Within LDA, a neutral germanium-on-silicon antisite defect (GeSi) (next to 2 Ge and 2 Sn) in SnGeSi4 (space group P21) (24-atom cell, chemical potentials of the pure elements) (remark: doubtful: it relaxed to a cell whose proportions differ from the given one's by over 8%) is found to have a defect formation energy of -0.07 eV.

Within GGA-PBE, a neutral N interstitial in TiTaC2 (space group R-3m) (28-atom cell, from the pure elements) (remark: doubtful: it includes the strain energy of another functional's geometry) is found to have a defect formation energy of 4.33 eV.

Within GGA-PBEsol, a neutral oxygen monovacancy (VO) (site 1 of 2) in Mg2GeSiO6 (space group R3) (40-atom cell, chemical potentials of the pure elements) is found to have a defect formation energy of 5.97 eV.

Within LDA, a neutral tellurium monovacancy (VTe) in ZnTe (space group Imm2) (-3% biaxial (110) strain, 32-atom supercell, Te-rich conditions) (remark: doubtful: it includes the strain energy of another functional's geometry) is found to have a defect formation energy of 3.18 eV.

A neutral silicon monovacancy (VSi) (next to 4 Si) in SiGe (space group I-4m2) (-0.8% biaxial (001) strain, 30-atom supercell, Ge-rich conditions) was studied in PET-OMat-S (machine-learned potential), where its defect formation energy equals 3.30 eV.

A neutral S vacancy in MoSSe (space group P-6m2) (24-atom cell, from the pure elements) was studied in r2SCAN+rVV10 (remark: doubtful: it includes the strain energy of another functional's geometry), where its defect formation energy equals 3.54 eV.

Within GGA-PBE, a neutral boron interstitial (B(i)) in HfTi2N3 (space group P-3m1) (24-atom cell, chemical potentials of the pure elements) is found to have a defect formation energy of 4.93 eV.

Within PBE+D3, a neutral aluminum-on-phosphorus antisite defect (AlP) (site 5 of 6) in GaAl5P6 (space group P3m1) (36-atom cell, chemical potentials of the pure elements) (remark: doubtful: it includes the strain energy of another functional's geometry) is found to have a defect formation energy of 3.46 eV.

Within r²SCAN, a neutral phosphorus monovacancy (VP) (site 3 of 3) in Ga8P3As3Sb2 (space group Pm) (32-atom cell, chemical potentials of the pure elements) is found to have a defect formation energy of 3.31 eV.

Within MACE-MPA-0 (machine-learned potential), a neutral gallium-on-phosphorus antisite defect (GaP) (next to 3 B) in InGaBP3 (space group P3m1) (24-atom cell, chemical potentials of the pure elements) is found to have a defect formation energy of -0.12 eV.

Within r²SCAN, neutral interstitial germanium (Ge(i)) in GeSi7 (space group P-43m) (Ge-rich environment, 32 atoms per supercell) (remark: doubtful: it includes the strain energy of another functional's geometry) is found to have a defect formation energy of 4.39 eV.

Neutral interstitial germanium (Ge(i)) in Ge3Si5 (space group Amm2) (Si-rich environment, 32 atoms per supercell) was studied in r²SCAN, where its defect formation energy equals 4.37 eV.

Within optB88-vdW, a neutral silicon monovacancy (VSi) (next to 4 Hf and 2 Ta) in HfTaSi2 (space group P4/mmm) (32-atom cell, chemical potentials of the pure elements) (remark: doubtful: it includes the strain energy of another functional's geometry) is found to have a defect formation energy of 1.70 eV.

Within PET-OMAD-S (machine-learned potential), a neutral hafnium-on-tantalum antisite defect (HfTa) in HfTaC2 (space group R-3m) (28-atom cell, chemical potentials of the pure elements) is found to have a defect formation energy of -0.60 eV.

Within GGA-PBE, a neutral cobalt-on-copper antisite defect (CoCu) in Li4CuCoO4 (space group P2/m) (40-atom cell, chemical potentials of the pure elements) (remark: doubtful) is found to have a defect formation energy of -0.20 eV.

A neutral boron interstitial (B(i)) in hcp Pd (36-atom cell, chemical potentials of the pure elements) was studied in TPSS (remark: doubtful: it includes the strain energy of another functional's geometry), where its defect formation energy equals -0.69 eV.